Relaxed structures from a DFT study of N on Si's site at the perfect screw dislocation in Si (Fd-3m)

They can include metastable forms and reference structures, such as a clean host or a free molecule. Learned potentials proposed many of the starting structures, and made any amorphous part.

The defect in the dipole's cell (NSi575, charge +1), relaxed in r2SCAN:
576
Lattice="20.3435 -18.8596 1.9249 19.8426 18.8596 -1.9245 0 0 15.3992" pbc="T T T"
Si 28.897 9.815 -0.953
Si 13.279 8.965 -0.687
Si 26.659 9.077 -0.731
Si 13.279 6.608 -0.625
Si 24.411 13.016 -0.574
Si 17.762 5.876 -0.459
Si 24.438 5.928 -0.529
Si 19.973 9.041 -0.49
Si 15.501 9.774 -0.55
Si 22.195 9.847 -0.533
Si 15.502 12.132 -0.518
Si 22.188 12.206 -0.483
Si 19.981 6.683 -0.448
Si 17.721 12.937 -0.443
Si 17.791 3.521 -0.319
Si 17.701 15.294 -0.313
Si 19.912 16.113 -0.293
Si 13.571 -0.455 0.049
Si 15.737 0.355 -0.03
Si 39.062 0.399 0.005
Si 19.85 18.468 -0.049
Si 5.594 0.445 0.078
Si 28.774 0.52 0.286
Si 24.612 -3.544 0.396
Si 13.505 -2.814 0.359
Si 5.486 2.79 0.357
Si 34.532 3.475 0.386
Si 26.842 -2.723 0.539
Si 32.311 2.65 0.509
Si 11.319 -3.702 0.644
Si 7.718 3.51 0.607
Si 11.308 -6.021 0.719
Si 7.709 5.885 0.703
Si 29.138 -6.67 0.84
Si 30.015 6.669 0.848
Si 29.13 -9.032 0.923
Si 30.027 9.028 0.925
Si 9.056 -6.686 1.044
Si 9.923 6.654 1.05
Si 9.916 9.018 0.973
Si 31.355 -5.902 1.187
Si 27.75 3.685 1.247
Si 27.762 6.004 1.172
Si 12.155 9.76 1.194
Si 25.548 9.854 1.243
Si 31.349 -3.527 1.282
Si 14.409 5.842 1.347
Si 25.544 12.22 1.302
Si 6.763 -2.661 1.378
Si 12.205 2.677 1.351
Si 16.631 6.645 1.441
Si 23.324 6.709 1.407
Si 16.624 9.003 1.392
Si 23.319 9.067 1.376
Si 18.846 9.808 1.434
Si 14.378 12.912 1.395
Si 4.541 -3.477 1.498
Si 33.581 -2.802 1.533
Si 25.566 2.794 1.53
Si 14.427 3.482 1.492
Si 21.104 5.904 1.484
Si 18.838 12.165 1.477
Si 21.056 12.973 1.465
Si 10.286 -0.55 1.603
Si 18.915 2.735 1.64
Si 21.127 3.547 1.617
Si 21.027 15.329 1.604
Si 33.473 -0.457 1.81
Si 25.499 0.434 1.842
Si 23.335 -0.383 1.916
Si 12.406 0.352 1.883
Si 18.989 0.384 1.905
Si 35.698 0.361 1.91
Si 2.185 0.457 1.889
Si 16.785 -0.439 1.954
Si 6.675 -0.336 2.025
Si 19.26 -9.156 2.114
Si 19.157 -16.104 2.177
Si 21.342 -15.236 2.157
Si 21.281 -3.535 2.205
Si 16.836 -2.795 2.183
Si 21.327 -12.844 2.301
Si 19.133 -6.766 2.266
Si 21.31 -5.887 2.347
Si 14.622 -3.593 2.289
Si 23.489 -2.725 2.256
Si 35.655 2.705 2.264
Si 4.358 3.583 2.28
Si 16.881 -12.221 2.371
Si 23.569 -12.147 2.411
Si 16.966 -9.875 2.351
Si 23.46 -9.804 2.399
Si 14.635 -5.948 2.418
Si 14.656 -13.025 2.461
Si 25.716 -8.984 2.543
Si 25.772 -6.636 2.509
Si 10.155 -2.773 2.512
Si 12.42 -9.091 2.625
Si 12.42 -6.743 2.63
Si 28.029 -3.501 2.583
Si 31.158 3.481 2.555
Si 28.014 -5.869 2.7
Si 8.813 2.869 2.655
Si 31.156 5.847 2.694
Si 28.801 0.56 2.808
Si 8.71 0.563 2.93
Si 28.898 9.829 2.903
Si 7.936 -5.865 3.036
Si 11.057 5.85 3.044
Si 32.505 -6.749 3.11
Si 28.908 2.866 3.084
Si 26.666 9.075 3.147
Si 7.946 -3.496 3.154
Si 30.242 -2.775 3.226
Si 11.061 3.483 3.183
Si 13.283 6.632 3.232
Si 26.662 6.717 3.159
Si 13.273 8.996 3.169
Si 24.439 5.932 3.329
Si 15.501 9.781 3.301
Si 22.194 9.841 3.316
Si 15.495 12.137 3.333
Si 24.407 13.011 3.264
Si 34.71 -3.591 3.45
Si 17.756 5.869 3.389
Si 19.976 6.677 3.398
Si 19.97 9.035 3.358
Si 22.187 12.2 3.364
Si 17.714 12.942 3.409
Si 3.388 -2.697 3.475
Si 15.566 2.692 3.475
Si 17.78 3.511 3.527
Si 24.455 3.576 3.455
Si 17.692 15.299 3.542
Si 36.923 -2.784 3.553
Si 22.245 2.765 3.563
Si 19.903 16.111 3.564
Si 26.768 -0.34 3.714
Si 36.873 -0.43 3.783
Si 3.232 -0.349 3.807
Si 15.61 0.347 3.829
Si 22.291 0.413 3.831
Si 39.08 0.388 3.833
Si 19.83 18.462 3.829
Si 13.383 -0.463 3.931
Si 20.101 -0.408 3.858
Si 5.405 0.443 3.896
Si 32.496 0.353 3.857
Si 22.477 -16.036 4.072
Si 18.03 -15.341 4.139
Si 17.972 -3.619 4.098
Si 20.165 -2.762 4.102
Si 30.376 -0.551 4.136
Si 20.242 -9.834 4.217
Si 17.999 -5.996 4.221
Si 24.635 -3.487 4.243
Si 13.493 -2.809 4.208
Si 5.47 2.8 4.206
Si 18.009 -12.986 4.275
Si 24.69 -12.926 4.339
Si 20.229 -12.179 4.274
Si 15.829 -9.088 4.327
Si 15.768 -6.739 4.32
Si 22.438 -6.661 4.296
Si 34.519 3.485 4.251
Si 13.545 -12.244 4.432
Si 22.445 -9.019 4.353
Si 24.658 -5.85 4.394
Si 26.854 -2.666 4.363
Si 32.297 2.678 4.391
Si 26.908 -12.145 4.504
Si 13.586 -9.893 4.476
Si 26.869 -9.792 4.499
Si 11.26 -3.528 4.458
Si 7.655 3.689 4.492
Si 11.27 -5.903 4.555
Si 7.668 6.009 4.567
Si 29.138 -6.685 4.691
Si 30.024 6.65 4.687
Si 29.112 -9.041 4.755
Si 9.913 9.029 4.817
Si 30.041 9.013 4.757
Si 9.053 -6.668 4.902
Si 9.92 6.67 4.894
Si 31.394 -6.023 5.019
Si 27.806 5.886 5.035
Si 31.408 -3.704 5.094
Si 27.813 3.51 5.131
Si 12.147 9.777 5.067
Si 25.537 9.877 5.092
Si 6.772 -2.693 5.199
Si 12.214 2.646 5.229
Si 14.408 5.827 5.196
Si 16.62 9 5.242
Si 23.317 9.068 5.228
Si 25.531 12.233 5.154
Si 4.545 -3.487 5.335
Si 14.435 3.462 5.348
Si 21.096 5.906 5.333
Si 16.629 6.64 5.292
Si 23.315 6.71 5.258
Si 18.845 9.806 5.284
Si 18.84 12.165 5.324
Si 14.378 12.913 5.255
Si 21.062 12.974 5.314
Si 33.594 -2.814 5.379
Si 25.581 2.787 5.381
Si 8.689 0.534 5.452
Si 18.907 2.732 5.484
Si 21.118 3.55 5.463
Si 21.038 15.332 5.451
Si 16.788 -0.465 5.748
Si 33.661 -0.455 5.69
Si 6.568 -0.368 5.731
Si 18.969 0.378 5.73
Si 25.689 0.443 5.66
Si 23.464 -0.374 5.76
Si 2.192 0.423 5.803
Si 35.827 0.36 5.768
Si 12.303 0.32 5.877
Si 19.164 -16.122 6.024
Si 21.372 -15.304 6.044
Si 16.84 -2.827 6.009
Si 14.622 -3.608 6.129
Si 21.292 -3.533 6.062
Si 23.506 -2.716 6.115
Si 35.674 2.7 6.106
Si 4.357 3.575 6.139
Si 21.356 -12.953 6.187
Si 16.885 -12.215 6.225
Si 19.104 -9.055 6.188
Si 19.102 -6.707 6.184
Si 21.316 -5.889 6.199
Si 14.663 -13.018 6.323
Si 23.574 -12.154 6.26
Si 16.891 -9.859 6.268
Si 23.566 -9.801 6.292
Si 14.642 -5.962 6.255
Si 12.439 -9.095 6.43
Si 25.788 -9.013 6.422
Si 12.417 -6.739 6.428
Si 25.784 -6.652 6.357
Si 28.007 -3.499 6.407
Si 8.818 2.757 6.361
Si 31.125 3.481 6.436
Si 28.008 -5.866 6.546
Si 10.167 -2.884 6.505
Si 31.139 5.85 6.554
Si 30.358 -0.579 6.658
Si 28.916 9.812 6.747
Si 10.267 -0.578 6.78
Si 7.922 -5.862 6.895
Si 30.256 -2.885 6.935
Si 11.038 5.847 6.887
Si 32.498 -6.728 7.007
Si 7.917 -3.496 7.033
Si 11.027 3.478 7.005
Si 26.656 6.728 6.959
Si 13.268 8.965 7.015
Si 26.672 9.077 6.969
Si 28.916 2.757 7.079
Si 13.276 6.608 7.075
Si 24.411 13.013 7.126
Si 17.761 5.873 7.241
Si 24.44 5.929 7.17
Si 19.972 9.039 7.209
Si 15.493 9.773 7.152
Si 22.195 9.845 7.167
Si 15.499 12.132 7.183
Si 22.188 12.205 7.217
Si 34.706 -3.592 7.305
Si 3.409 -2.708 7.327
Si 15.586 2.685 7.331
Si 24.452 3.573 7.3
Si 19.98 6.681 7.252
Si 17.719 12.936 7.258
Si 36.917 -2.783 7.414
Si 22.239 2.766 7.404
Si 17.791 3.517 7.38
Si 17.699 15.293 7.389
Si 19.911 16.11 7.41
Si 32.394 0.322 7.562
Si 22.289 0.413 7.635
Si 13.573 -0.463 7.747
Si 3.364 -0.36 7.684
Si 20.083 -0.406 7.684
Si 26.665 -0.37 7.708
Si 36.871 -0.433 7.683
Si 15.745 0.333 7.668
Si 39.06 0.388 7.709
Si 19.85 18.464 7.657
Si 5.593 0.443 7.78
Si 20.157 -2.758 7.95
Si 22.488 -16.085 7.958
Si 18.04 -15.339 7.983
Si 17.951 -3.582 7.971
Si 28.785 0.533 7.988
Si 18.014 -12.986 8.124
Si 20.229 -12.176 8.114
Si 22.439 -6.663 8.148
Si 17.972 -5.937 8.104
Si 24.646 -3.503 8.096
Si 13.513 -2.823 8.058
Si 5.483 2.787 8.059
Si 34.526 3.47 8.088
Si 24.692 -12.931 8.194
Si 20.227 -9.826 8.155
Si 15.766 -9.084 8.215
Si 22.441 -9.018 8.196
Si 15.752 -6.731 8.183
Si 24.66 -5.861 8.242
Si 26.866 -2.694 8.24
Si 32.307 2.648 8.212
Si 13.53 -12.232 8.287
Si 13.538 -9.869 8.348
Si 11.325 -3.707 8.342
Si 7.714 3.511 8.309
Si 26.905 -12.127 8.405
Si 26.904 -9.778 8.4
Si 11.317 -6.027 8.418
Si 7.707 5.886 8.405
Si 29.14 -6.669 8.54
Si 30.02 6.67 8.546
Si 29.138 -9.033 8.62
Si 30.048 9.028 8.631
Si 9.062 -6.688 8.743
Si 9.901 9.018 8.684
Si 9.921 6.653 8.752
Si 31.356 -5.901 8.887
Si 27.753 3.687 8.947
Si 27.766 6.007 8.871
Si 12.145 9.761 8.9
Si 25.551 9.851 8.94
Si 31.35 -3.525 8.982
Si 12.204 2.674 9.048
Si 14.409 5.838 9.044
Si 25.546 12.216 9
Si 6.763 -2.664 9.078
Si 16.63 6.644 9.14
Si 23.324 6.708 9.106
Si 16.62 9.002 9.091
Si 23.321 9.066 9.074
Si 18.843 9.807 9.134
Si 14.376 12.915 9.097
Si 4.543 -3.482 9.199
Si 33.583 -2.802 9.232
Si 25.567 2.796 9.231
Si 14.428 3.476 9.188
Si 21.104 5.902 9.183
Si 18.836 12.163 9.177
Si 21.055 12.97 9.166
Si 10.286 -0.552 9.302
Si 18.915 2.732 9.339
Si 21.127 3.545 9.316
Si 21.027 15.325 9.305
Si 33.473 -0.457 9.509
Si 25.5 0.437 9.542
Si 23.336 -0.381 9.618
Si 12.407 0.348 9.581
Si 2.188 0.445 9.616
Si 18.989 0.38 9.604
Si 35.699 0.361 9.61
Si 16.791 -0.458 9.66
Si 6.676 -0.338 9.726
Si 19.156 -16.119 9.88
Si 21.366 -15.3 9.899
Si 21.281 -3.542 9.909
Si 16.847 -2.82 9.898
Si 21.351 -12.949 10.028
Si 19.096 -6.713 10.043
Si 21.309 -5.896 10.048
Si 14.628 -3.599 9.993
Si 23.49 -2.723 9.955
Si 35.655 2.705 9.964
Si 4.357 3.577 9.986
Si 16.884 -12.223 10.074
Si 23.567 -12.148 10.104
Si 16.889 -9.866 10.129
Si 23.563 -9.793 10.133
Si 19.102 -9.061 10.124
Si 14.644 -5.953 10.124
Si 14.661 -13.027 10.164
Si 25.787 -6.627 10.214
Si 10.157 -2.777 10.209
Si 12.452 -9.093 10.337
Si 25.777 -8.981 10.28
Si 12.427 -6.745 10.333
Si 28.039 -3.494 10.285
Si 31.157 3.482 10.257
Si 28.024 -5.862 10.404
Si 8.813 2.868 10.354
Si 31.155 5.848 10.396
Si 28.804 0.562 10.51
Si 8.711 0.561 10.63
Si 28.9 9.828 10.601
Si 7.938 -5.868 10.734
Si 11.057 5.849 10.744
Si 32.503 -6.747 10.812
Si 28.908 2.868 10.786
Si 26.666 9.075 10.846
Si 7.948 -3.499 10.852
Si 30.247 -2.77 10.929
Si 11.062 3.481 10.882
Si 13.282 6.631 10.93
Si 26.662 6.717 10.857
Si 13.271 8.995 10.869
Si 24.439 5.932 11.029
Si 15.499 9.781 11.001
Si 22.193 9.839 11.013
Si 15.494 12.138 11.033
Si 24.408 13.003 10.964
Si 17.756 5.868 11.088
Si 19.976 6.677 11.097
Si 19.97 9.034 11.056
Si 22.187 12.197 11.063
Si 17.714 12.942 11.109
Si 34.711 -3.587 11.151
Si 3.392 -2.711 11.181
Si 15.566 2.691 11.172
Si 17.78 3.51 11.225
Si 24.455 3.576 11.155
Si 17.692 15.3 11.242
Si 36.924 -2.779 11.255
Si 22.244 2.765 11.263
Si 19.903 16.112 11.264
Si 26.768 -0.34 11.414
Si 3.238 -0.367 11.518
Si 36.876 -0.422 11.486
Si 15.609 0.347 11.525
Si 22.29 0.414 11.532
Si 39.084 0.396 11.536
Si 19.83 18.464 11.529
Si 13.383 -0.464 11.629
Si 20.101 -0.406 11.559
Si 5.406 0.439 11.598
Si 32.499 0.358 11.557
Si 22.479 -16.052 11.819
Si 18.03 -15.342 11.838
Si 17.972 -3.616 11.849
Si 20.164 -2.76 11.805
Si 30.38 -0.548 11.838
Si 24.634 -3.488 11.942
Si 13.493 -2.809 11.908
Si 5.472 2.798 11.909
Si 18.008 -12.987 11.979
Si 24.687 -12.933 12.03
Si 20.229 -12.18 11.962
Si 22.443 -9.02 12.043
Si 15.769 -6.736 12.042
Si 22.436 -6.661 11.999
Si 18 -5.993 11.992
Si 34.52 3.487 11.951
Si 13.545 -12.241 12.135
Si 20.238 -9.838 12.097
Si 15.832 -9.085 12.098
Si 24.656 -5.85 12.093
Si 26.854 -2.667 12.062
Si 32.297 2.68 12.093
Si 26.905 -12.148 12.21
Si 13.588 -9.891 12.225
Si 26.859 -9.795 12.244
Si 11.26 -3.529 12.157
Si 7.658 3.685 12.194
Si 11.27 -5.903 12.255
Si 7.667 6.004 12.269
Si 29.138 -6.684 12.397
Si 30.019 6.651 12.387
Si 29.104 -9.041 12.483
Si 9.917 9.027 12.527
Si 30.026 9.013 12.465
Si 9.054 -6.669 12.602
Si 9.92 6.668 12.596
Si 31.394 -6.019 12.723
Si 27.803 5.885 12.735
Si 31.412 -3.697 12.797
Si 27.81 3.509 12.831
Si 12.151 9.777 12.772
Si 25.533 9.876 12.789
Si 6.773 -2.695 12.897
Si 12.214 2.646 12.927
Si 14.409 5.828 12.893
Si 16.624 9 12.939
Si 23.314 9.068 12.925
Si 25.531 12.23 12.854
Si 4.549 -3.497 13.036
Si 14.435 3.464 13.044
Si 21.096 5.907 13.032
Si 16.631 6.64 12.99
Si 23.315 6.711 12.957
Si 18.848 9.806 12.981
Si 18.842 12.164 13.022
Si 14.379 12.917 12.954
Si 21.063 12.974 13.012
Si 33.601 -2.799 13.082
Si 25.578 2.785 13.082
Si 21.038 15.332 13.15
Si 8.691 0.532 13.152
Si 18.907 2.736 13.184
Si 21.118 3.552 13.163
Si 6.571 -0.37 13.431
Si 33.674 -0.433 13.391
Si 18.968 0.383 13.429
Si 25.687 0.438 13.36
Si 16.781 -0.442 13.453
Si 23.461 -0.377 13.461
Si 2.19 0.43 13.5
Si 35.844 0.392 13.469
Si 12.302 0.32 13.575
Si 19.169 -16.107 13.727
Si 16.827 -2.794 13.722
Si 21.354 -15.247 13.78
Si 14.616 -3.599 13.835
Si 21.287 -3.529 13.763
Si 23.502 -2.722 13.814
Si 35.705 2.747 13.805
Si 4.357 3.579 13.839
Si 21.329 -12.853 13.92
Si 16.875 -12.218 13.926
Si 21.31 -5.886 13.899
Si 14.654 -13.019 14.026
Si 23.573 -12.157 13.952
Si 16.954 -9.874 14.045
Si 23.461 -9.814 14.019
Si 19.135 -6.778 13.96
Si 14.634 -5.953 13.962
Si 12.416 -9.091 14.145
Si 12.411 -6.734 14.133
Si 25.77 -6.658 14.059
Si 28.002 -3.504 14.107
Si 8.822 2.755 14.061
Si 31.119 3.477 14.136
Si 19.25 -9.169 14.198
Si 25.723 -9.014 14.162
Si 27.999 -5.87 14.25
Si 10.165 -2.884 14.203
Si 31.13 5.847 14.255
Si 30.359 -0.58 14.359
Si 10.268 -0.578 14.48
Si 7.919 -5.862 14.594
Si 30.252 -2.886 14.636
Si 11.041 5.846 14.586
Si 32.499 -6.727 14.708
Si 7.916 -3.496 14.732
Si 11.03 3.477 14.705
Si 26.653 6.728 14.66
Si 28.909 2.75 14.779
Si 34.708 -3.588 15.005
Si 3.41 -2.709 15.021
Si 15.583 2.7 15.032
Si 24.45 3.573 15
Si 36.918 -2.777 15.112
Si 22.238 2.768 15.103
Si 32.395 0.324 15.262
Si 22.288 0.414 15.334
Si 3.366 -0.36 15.374
Si 20.082 -0.401 15.384
Si 26.652 -0.389 15.408
Si 36.873 -0.424 15.381
Si 20.155 -2.751 15.649
Si 22.484 -16.07 15.656
Si 18.086 -15.274 15.682
Si 17.946 -3.564 15.667
Si 18.056 -12.883 15.825
Si 20.228 -11.842 15.826
Si 22.356 -6.739 15.843
Si 17.967 -5.919 15.801
Si 24.686 -12.927 15.894
N 20.219 -9.825 15.854
Si 15.749 -9.086 15.918
Si 22.13 -9.134 15.881
Si 15.75 -6.729 15.883
Si 24.613 -5.925 15.941
Si 13.52 -12.234 15.988
Si 26.901 -12.129 16.104
Si 13.521 -9.871 16.052
Si 26.889 -9.78 16.1
